First-principles data

DFT (PBE) run on Y2ScAlN4 (P2/m, no. 10) (remark: doubtful) finished: average electron effective mass = 0.21 m₀